Al7P2As3Bi2 (R3m) by r2SCAN+rVV10 -> electronic DOS in a window of about ±0.4 eV centered on the Fermi energy 0.060 states/eV per atom